Calculated properties

ordered Cu₂Cd₀.₅Zn₀.₅P₈ [#2]; r2SCAN+rVV10; crystallographic density Dx 4.04 g cm⁻³; energy relative to competing phases 33 meV atom⁻¹; cohesive energy (E_coh) 3.61 eV/atom